{"compound": "ordered In0.5Ga0.5Te", "space_group": "I4/mcm, no. 140", "system": "(101) face, 13.0 Å thick", "method": "SevenNet-0 (machine-learned potential)", "γ_surf [J m-2]": 0.2}
{"compound": "Fe5Ni6Ge", "space_group": "Immm", "method": "SevenNet-l3i5 (machine-learned potential)", "enthalpy of formation [eV/atom]": -0.1}
{"compound": "Sc3Ir2In3", "space_group": "P-62m", "system": "neutral Sc-on-Ir antisite, 24-atom cell", "method": "r2SCAN meta-GGA", "N(E) within ~0.4 eV of E_F [states/eV per atom]": 0.559}
{"compound": "Sr2Bi2O2Te3", "space_group": "C2/m, no. 12", "method": "r2SCAN meta-GGA", "cell parameter a [Å]": 14.43, "unit cell dimension b [Å]": 4.298, "c [Å]": 9.746, "mass per unit volume [g/cm3]": 6.496, "mean NN distance [Å]": 2.530, "conventional unit-cell parameter β [°]": 121.5}
{"compound": "Li2NiO2 (lithium nickel oxide)", "space_group": "P-3m1, no. 164", "system": "(0001) face, 14.8 Å thick", "method": "GGA-PBEsol", "largest atomic spin magnetic moment [μ_B]": 1.520}
{"compound": "Sr3Mg2Cu2As4 (strontium magnesium copper arsenide)", "space_group": "P-3m1, no. 164", "system": "substitutional Sc on the Mg site (Sc_{Mg}), 1 in every 8 substituted", "method": "DFT-LDA", "remark": "doubtful: it includes the strain energy of another functional's geometry", "ΔE_sub [eV]": -0.1}
{"compound": "ZrPo", "space_group": "P63/mmc, no. 194", "system": "(10-10) face, 9.8 Å thick", "method": "BLYP", "N(E) within ~0.2 eV of E_F [states/eV per atom]": 0.839}
{"compound": "Mg2YSnN (magnesium yttrium tin nitride)", "space_group": "P4/mmm, no. 123", "method": "BEEF-vdW", "N(E) within ~0.4 eV of E_F [states/eV per atom]": 0.102}
{"compound": "Ca-Mg-Al compound Ca5Mg4Al", "space_group": "P4/mmm, no. 123", "system": "neutral Ca vacancy defect (Vac_{Ca}) (site 1 of 3), calculated in a cell of 40 atoms", "method": "DFT-LDA", "N(E) within ~0.4 eV of E_F [states/eV per atom]": 0.787}
{"compound": "Mg6STe5", "space_group": "C2/m, no. 12", "method": "GGA-PBEsol", "remark": "doubtful", "m_e* [m₀]": 0.23}
{"compound": "Mo-Rh-Al-Ni compound Mo4Rh2AlNi", "space_group": "P4/mmm, no. 123", "method": "TM", "N(E) within ~0.4 eV of E_F [states/eV per atom]": 0.753}
{"compound": "Sr-Pt-Au-Sn compound SrPtAuSn2", "space_group": "P4/nmm, no. 129", "system": "(100) face, 7.0 Å thick", "method": "TASK", "remark": "doubtful: the cell's symmetry or starting geometry may have kept it from a lower structure", "E_vac − E_F [eV]": 3.5}
{"compound": "Y4GaTeSe2", "space_group": "P2/m, no. 10", "system": "substitutional Sn on the Ga site (Sn_{Ga}), 1 in every 4 substituted", "method": "rMS-RPBEl", "remark": "doubtful: it includes the strain energy of another functional's geometry", "ΔE_sub [eV]": -0.3}
{"compound": "Cs3RbRhO4 (cesium rubidium rhodium oxide)", "space_group": "Cm, no. 8", "method": "MACE-MPA-0 (machine-learned potential)", "V/N [A^3/atom]": 25}
{"compound": "Ni2Pd4Ge3 (nickel palladium germanide)", "space_group": "Amm2, no. 38", "method": "SOGGA", "V/N [A^3/atom]": 14}
{"compound": "MgSc3N (magnesium scandium nitride)", "space_group": "P1, no. 1", "system": "neutral Sc vacancy defect (Vac_{Sc}) (site 3 of 6), 30-atom supercell, elemental reference states", "method": "WC", "remark": "doubtful: it includes the strain energy of another functional's geometry", "E_f [eV]": 1.6}
{"compound": "Sc-Co-Ga compound Sc2CoGa", "system": "(110)-oriented film, approximately 9 Å thick, with Ru on the outermost Ga sites", "method": "HSE06 hybrid DFT", "N(E) within ~0.2 eV of E_F [states/eV per atom]": 0.504, "spin polarization near the Fermi level [%]": -20.83}
{"compound": "Y2VO5 (yttrium vanadium oxide)", "space_group": "C2/c, no. 15", "method": "WC", "largest atomic spin magnetic moment [μ_B]": 0.868}
{"compound": "Ru-Rh-Zn-Sn compound RuRhZnSn", "space_group": "F-43m, no. 216", "system": "neutral antisite Sn on the Rh sublattice (Sn_{Rh}), calculated in a cell of 32 atoms", "method": "BEEF-vdW", "N(E) within ~0.4 eV of E_F [states/eV per atom]": 0.359}
{"compound": "LaTiNO2", "space_group": "P1, no. 1", "system": "substitutional As on the O site (As_{O}) (site 6 of 8), x_As = 6.25%", "method": "HSE06 hybrid DFT", "remark": "doubtful", "calculated largest E_g near the Fermi energy [eV]": 1.108}
{"compound": "B2 IrAl", "space_group": "Pm-3m", "system": "Ge substituting for Ir, 1 in 16", "method": "GGA-PBEsol", "N(E) within ~0.4 eV of E_F [states/eV per atom]": 0.264}
{"compound": "KHS", "space_group": "R3m, no. 160", "system": "(11-20) face, 9.8 Å thick", "method": "GGA-PBEsol", "remark": "doubtful: this method may have relaxed the cell to another structure than the given one", "γ_surf [J m-2]": 0.2}
{"compound": "Pt5S4Se3Te3", "space_group": "P3m1, no. 156", "system": "neutral antisite Te on the Se sublattice (Te_{Se}) (site 1 of 3), calculated in a cell of 45 atoms", "method": "r2SCAN meta-GGA", "N(E) within ~0.4 eV of E_F [states/eV per atom]": 0.251}
{"compound": "TaVB4 (tantalum vanadium boride)", "space_group": "P6/mmm, no. 191", "method": "GGA-PBEsol", "V/N [A^3/atom]": 8}
{"compound": "Sr-Mg-Ag-Zn compound SrMgAg2Zn2", "space_group": "P-3m1, no. 164", "method": "GGA-PBEsol", "V/N [A^3/atom]": 21}
{"compound": "Y2Ta2C3 (yttrium tantalum carbide)", "space_group": "C2/m, no. 12", "system": "(001) face, 10.9 Å thick", "method": "r2SCAN meta-GGA", "γ_surf [J m-2]": 1.9}
{"compound": "B2 CoAl", "space_group": "Pm-3m, no. 221", "system": "substitutional Hf on the Al site (Hf_{Al}), x_Hf = 12.5%", "method": "MS-PBEl", "N(E) within ~0.4 eV of E_F [states/eV per atom]": 0.387, "spin polarization near the Fermi level [%]": 55.23, "largest atomic spin magnetic moment [μ_B]": 0.322}
{"compound": "V-Mo-Ir compound V14MoIr", "space_group": "P4/mmm, no. 123", "system": "neutral vanadium vacancy defect (Va_{V}) (site 5 of 5), calculated in a cell of 32 atoms", "method": "r2SCAN+SOC", "N(E) within ~0.4 eV of E_F [states/eV per atom]": 1.236}
{"compound": "ordered Sr1.25Ca0.75Si", "space_group": "Pm, no. 6", "system": "neutral Sr vacancy defect (Vac_{Sr}) (site 1 of 5), calculated in a cell of 24 atoms", "method": "rev-vdW-DF2", "remark": "doubtful: the moment doesn't fit the electron count, so bands are partly filled on this k-mesh", "M_tot per cell [μ_B]": 1.596, "largest atomic spin magnetic moment [μ_B]": 0.120}
{"compound": "Cs2AgRhF6 (cesium silver rhodium fluoride)", "space_group": "Fm-3m, no. 225", "method": "r2SCAN meta-GGA", "V/N [A^3/atom]": 17}
{"compound": "ordered WSe1.5Te0.5", "space_group": "P-6m2, no. 187", "system": "neutral W vacancy defect (Vac_{W}) (site 1 of 3), calculated in a cell of 36 atoms", "method": "revTPSS", "remark": "doubtful", "M_tot per cell [μ_B]": 0.071, "largest atomic spin magnetic moment [μ_B]": 0.014}
{"compound": "Li2CaI4 (lithium calcium iodide)", "space_group": "C2/m, no. 12", "system": "(110) face, 4.3 Å thick", "method": "HSE06 hybrid DFT", "EA [eV]": 2.3}